{"compound": "ruthenium vanadium oxide (RuVO5)", "space_group": "Pmm2", "method": "r2SCAN+rVV10", "formation energy [eV per atom]": -1.67}
{"compound": "indium niobium telluride (InNbTe3)", "space_group": "Amm2", "method": "r2SCAN+rVV10", "formation energy [eV per atom]": -0.47}
{"compound": "lithium beryllium titanium fluoride (LiBeTiF7)", "space_group": "Cm", "method": "r2SCAN+U", "formation energy [eV per atom]": -3.49}
{"compound": "S2Si", "space_group": "P42/nmc", "method": "r2SCAN", "formation energy [eV per atom]": -0.69, "observed": "S2Si (Ibam): formation enthalpy -250.6 kJ/mol (298 K)"}
{"compound": "Au5VO4", "space_group": "C2/c", "method": "r2SCAN+U", "formation energy [eV per atom]": -0.80}
{"compound": "magnesium scandium zirconium oxide (MgSc2ZrO6)", "space_group": "Ibca", "method": "r2SCAN", "formation energy [eV per atom]": -3.61}
{"compound": "chromium vanadium fluoride (CrVF8)", "space_group": "P21/c", "method": "r2SCAN+U+rVV10", "formation energy [eV per atom]": -2.88}
{"compound": "CaAuAlO4", "space_group": "P21/c", "method": "r2SCAN", "formation energy [eV per atom]": -2.23}
{"compound": "aluminum titanium oxide (Al3TiO6)", "space_group": "P1", "method": "r2SCAN+U", "formation energy [eV per atom]": -3.29}
{"compound": "ScAg2Sn intermetallic", "space_group": "Cmcm", "method": "r2SCAN", "formation energy [eV per atom]": -0.34}
{"compound": "lithium beryllium aluminum oxide (LiBe2AlO4)", "space_group": "I-4", "method": "r2SCAN", "formation energy [eV per atom]": -2.90}
{"compound": "Mn2Co4Ga intermetallic", "space_group": "Amm2", "method": "r2SCAN", "formation energy [eV per atom]": -0.18}
{"compound": "GaMo3N5", "space_group": "Pna21", "method": "r2SCAN+rVV10", "formation energy [eV per atom]": -0.57}
{"compound": "Fe4AlGeO8", "space_group": "Cm", "method": "r2SCAN", "formation energy [eV per atom]": -1.86}
{"compound": "GdMnO6RhSr", "space_group": "P21", "method": "r2SCAN+U", "formation energy [eV per atom]": -2.48}
{"compound": "Al2NbWO4Cl8", "space_group": "C2/m", "method": "r2SCAN+U+rVV10", "formation energy [eV per atom]": -1.94}